First-principles data

r2SCAN+rVV10 shifted to the HSE06 gap gives NaPuSnBr6 (space group P-31c) a refractive index at long wavelengths of 1.94, an electronic permittivity of 3.76, a refractive index at 589 nm of 2.00, a birefringence at long wavelengths of 0.021, a birefringence at 589 nm of 0.021 and a Abbe number of 21. r2SCAN shifted to the HSE06 gap gives RbCuNb$_{3}$Cl$_{9}$ (space group P$\bar{1}$) a refractive index at long wavelengths of 2.54, an electronic permittivity of 6.46, a refractive index at 589 nm of 1.63, a birefringence at long wavelengths of 0.031, a birefringence at 589 nm of 0.173 and an onset of direct absorption at 1 per μm of 1.61 eV. r2SCAN+U+rVV10 shifted to the HSE06 gap predicts that RbBiCrCl6 (space group C2) has a refractive index at long wavelengths of 1.76, an electronic permittivity of 3.10, a refractive index at 589 nm of 1.80, a birefringence at long wavelengths of 0.050, a birefringence at 589 nm of 0.058 and a Abbe number of 29. r2SCAN+rVV10 shifted to the HSE06 gap gives C28H18N4O2 (space group P-1) a refractive index at long wavelengths of 1.96, an electronic permittivity of 3.83, a refractive index at 589 nm of 2.81, a birefringence at long wavelengths of 0.560, a birefringence at 589 nm of 2.301 and an onset of direct absorption at 1 per μm of 2.09 eV. r2SCAN+rVV10 shifted to the HSE06 gap predicts that ULa2Se5 (space group Pnma, #62) has a refractive index at long wavelengths of 2.84, an electronic permittivity of 8.09, a refractive index at 589 nm of 3.13, a birefringence at long wavelengths of 0.152, a birefringence at 589 nm of 0.289 and an onset of direct absorption at 1 per μm of 1.54 eV. r2SCAN+rVV10 shifted to the HSE06 gap predicts that ZnGeSe$_{2}$ (space group R3m) has a refractive index at long wavelengths of 3.09, an electronic permittivity of 9.56, a refractive index at 589 nm of 3.64, a birefringence at long wavelengths of 0.064, a birefringence at 589 nm of 0.055 and an onset of direct absorption at 1 per μm of 1.79 eV. r2SCAN+rVV10 shifted to the HSE06 gap predicts that K3H2Br3 (space group C2/m) has a refractive index at long wavelengths of 1.55, an electronic permittivity of 2.41, a refractive index at 589 nm of 1.58, a birefringence at long wavelengths of 0.023, a birefringence at 589 nm of 0.024 and a Abbe number of 38. r2SCAN shifted to the HSE06 gap gives Zr$_{3}$TiO$_{8}$ (space group I$\bar{4}$2m) a refractive index at long wavelengths of 2.18, an electronic permittivity of 4.77, a refractive index at 589 nm of 2.23, a birefringence at long wavelengths of 0.111, a birefringence at 589 nm of 0.122 and a Abbe number of 36. r2SCAN shifted to the HSE06 gap predicts that MoCdRa2O6 (space group Fm-3m, #225) has a refractive index at long wavelengths of 2.21, an electronic permittivity of 4.86, a refractive index at 589 nm of 2.29, a Abbe number of 19, an onset of direct absorption at 1 per μm of 3.96 eV and a theoretical onset above band gap of 0.27 eV. r2SCAN+rVV10 shifted to the HSE06 gap gives KTl$_{2}$PO$_{4}$ (space group Pmn2$_{1}$) a refractive index at long wavelengths of 1.98, an electronic permittivity of 3.93, a refractive index at 589 nm of 2.07, a birefringence at long wavelengths of 0.073, a birefringence at 589 nm of 0.098 and an onset of direct absorption at 1 per μm of 3.04 eV. r2SCAN shifted to the HSE06 gap predicts that Na$_{5}$ErMo$_{4}$O$_{16}$ (space group I4$_{1}$/a) has a refractive index at long wavelengths of 1.91, an electronic permittivity of 3.63, a refractive index at 589 nm of 1.95, a birefringence at long wavelengths of 0.002, a birefringence at 589 nm of 0.003 and a Abbe number of 30. r2SCAN+rVV10 shifted to the HSE06 gap predicts that Cs$_{4}$AlSbCl$_{12}$ (space group P4/mmm) has a refractive index at long wavelengths of 1.77, an electronic permittivity of 3.13, a refractive index at 589 nm of 1.91, a birefringence at long wavelengths of 0.016, a birefringence at 589 nm of 0.002 and an onset of direct absorption at 1 per μm of 2.11 eV. r2SCAN+rVV10 shifted to the HSE06 gap gives K$_{2}$TcBr$_{4}$Cl$_{2}$ (space group C2/m) a refractive index at long wavelengths of 2.02, an electronic permittivity of 4.09, a refractive index at 589 nm of 2.16, a birefringence at long wavelengths of 0.100, a birefringence at 589 nm of 0.150 and a Abbe number of 7.9. r2SCAN shifted to the HSE06 gap predicts that K2TlAlF6 (space group R-3) has a refractive index at long wavelengths of 1.53, an electronic permittivity of 2.33, a refractive index at 589 nm of 1.54, a birefringence at long wavelengths of 0.000, a birefringence at 589 nm of 0.001 and a Abbe number of 47. r2SCAN shifted to the HSE06 gap gives Ba2SnIr3O12 (space group C2) a refractive index at long wavelengths of 3.34, an electronic permittivity of 11.2, a refractive index at 589 nm of 2.20, a birefringence at long wavelengths of 1.032, a birefringence at 589 nm of 0.348 and an onset of direct absorption at 1 per μm of 1.12 eV. r2SCAN shifted to the HSE06 gap predicts that Pb$_{5}$ZnGa$_{6}$S$_{15}$ (space group Ama2) has a refractive index at long wavelengths of 2.62, an electronic permittivity of 6.86, a refractive index at 589 nm of 2.82, a birefringence at long wavelengths of 0.057, a birefringence at 589 nm of 0.084 and a Abbe number of 10. r2SCAN+rVV10 shifted to the HSE06 gap predicts that Fr$_{3}$Br$_{2}$Cl (space group P$\bar{3}$m1) has a refractive index at long wavelengths of 1.64, an electronic permittivity of 2.70, a refractive index at 589 nm of 1.67, a birefringence at long wavelengths of 0.002, a birefringence at 589 nm of 0.002 and a Abbe number of 39. r2SCAN+rVV10 shifted to the HSE06 gap gives CsBa2LaBr8 (space group Pmmm) a refractive index at long wavelengths of 1.78, an electronic permittivity of 3.17, a refractive index at 589 nm of 1.81, a birefringence at long wavelengths of 0.014, a birefringence at 589 nm of 0.015 and a Abbe number of 35. r2SCAN+U shifted to the HSE06 gap predicts that CsSrFeF$_{6}$ (space group Imma) has a refractive index at long wavelengths of 1.49, an electronic permittivity of 2.22, a refractive index at 589 nm of 1.50, a birefringence at long wavelengths of 0.022, a birefringence at 589 nm of 0.024 and a Abbe number of 57. r2SCAN shifted to the HSE06 gap predicts that GaAl$_{3}$N$_{4}$ (space group Pm) has a refractive index at long wavelengths of 2.05, an electronic permittivity of 4.20, a refractive index at 589 nm of 2.09, a birefringence at long wavelengths of 0.034, a birefringence at 589 nm of 0.038 and a Abbe number of 40. r2SCAN+rVV10 shifted to the HSE06 gap predicts that C7H7IN2O3 (space group P-1) has a refractive index at long wavelengths of 2.01, an electronic permittivity of 4.03, a refractive index at 589 nm of 2.33, a birefringence at long wavelengths of 0.839, a birefringence at 589 nm of 1.507 and an onset of direct absorption at 1 per μm of 2.40 eV. r2SCAN shifted to the HSE06 gap gives LaBi$_{5}$O$_{9}$ (space group Cm) a refractive index at long wavelengths of 2.35, an electronic permittivity of 5.53, a refractive index at 589 nm of 2.48, a birefringence at long wavelengths of 0.070, a birefringence at 589 nm of 0.089 and an onset of direct absorption at 1 per μm of 2.78 eV. r2SCAN+U shifted to the HSE06 gap predicts that Na$_{2}$LiVF$_{6}$ (space group P2$_{1}$/c) has a refractive index at long wavelengths of 1.44, an electronic permittivity of 2.08, a refractive index at 589 nm of 1.45, a birefringence at long wavelengths of 0.005, a birefringence at 589 nm of 0.005 and a Abbe number of 76. r2SCAN+rVV10 shifted to the HSE06 gap gives CsAgS (space group Cmcm) a refractive index at long wavelengths of 2.08, an electronic permittivity of 4.32, a refractive index at 589 nm of 2.18, a birefringence at long wavelengths of 0.214, a birefringence at 589 nm of 0.257 and a Abbe number of 14.